Computed values

[PBEsol] wolframite-type magnesium molybdate: CBM effective mass = 1.78 m₀
[PBEsol] CrRh4 (I4/m), +0.5% axial strain in the [100] direction: mean density of states in a window of roughly ±0.2 eV centred on EF = 1.133 states/eV per atom, spin polarisation near the Fermi level = 10.06 %, highest spin magnetic moment among all atomic sites = 1.564 Bohr magnetons, energy relative to the unstrained structure = 0.346 meV atom⁻¹, uniaxial stress σ (positive in tension) = 1.673 GPa
[PBEsol] AcAg2BS4 (I222): S-wave velocity of the polycrystalline material = 2.140 km s⁻¹, θD from elastic constants = 266.6 K
[MS-PBEl] Ba2PdAuP2 (P-6m2), at p = 2 GPa: V/N = 24.5 A^3/atom
[HSE06] Ag2ZnSnS2Se2 (Fmm2): ΔEf = -0.46 eV per atom
[PBEsol] MnRu4Ga3 (R-3m) (remark: not the ground state): lowest ω_opt(Γ) (< 0 if imaginary) = 118.3 cm^-1
[r2SCAN+rVV10] IrPt2Al2 (P-3m1): V/N = 15.0 A^3/atom
[vdW-DF2] Sc4HfTiCo6 (I4/mmm): magnetic moment = 0.21 μB/atom
[r2SCAN] TiAlSi (Cmcm): ΔEf = -0.51 eV per atom
[r2SCAN] PtNiCuAl3 (P3m1), +2.4% axial strain in the [1-100] direction: mean density of states in a window of roughly ±0.2 eV centred on EF = 0.242 states/eV per atom, direction-averaged ωp = 6.177 eV, directionally averaged resistivity–mean free path product = 11.86 10⁻¹⁶ Ω m², uniaxial stress σ (positive in tension) = 3.166 GPa
[PBEsol] In3Al2P2Sb3 (R3m), +3% uniaxial strain along [1-100]: energy relative to the unstrained structure = 4.929 meV atom⁻¹, uniaxial stress σ (positive in tension) = 1.812 GPa
[HSE06] InGa3P3As (Amm2), -1% axial strain in the [001] direction: lowest ω_opt(Γ) (< 0 if imaginary) = 63.27 cm^-1
[SOGGA] TiCu3S4 (P-43m) (remark: doubtful: the average over energy may be far from the value at the Fermi level itself, and can even change the other way): mean density of states in a window of roughly ±0.2 eV centred on EF = 0.948 states/eV per atom
[LDA] Y4Te3Se4 (C2/m) (remark: doubtful: it includes the strain energy of another functional's geometry): ΔEf = -1.58 eV per atom
[QSGW] BaAsO3 (Fm-3m): calculated minimum direct energy gap = 3.412 eV
[PBEsol] B2 RuAl (Pm-3m), +0.5% biaxial strain in the (110) plane: mean density of states in a window of roughly ±0.2 eV centred on EF = 0.786 states/eV per atom, Fermi velocity averaged over the Fermi surface = 5.625 10⁵ m/s, direction-averaged ωp = 7.809 eV, directionally averaged resistivity–mean free path product = 5.578 10⁻¹⁶ Ω m², energy relative to the unstrained structure = 0.882 meV atom⁻¹, mean biaxial stress (tension positive) = 2.088 GPa